First-principles data

[DFT (r2SCAN)] Pt₃Cd₂Ga [R3̄m, rhombohedral]: magnetization M = 0.00 μ_B/atom
[r²SCAN+U] Fe2O(PO4) [C2/c]: magnetization M = 0.00 μ_B/atom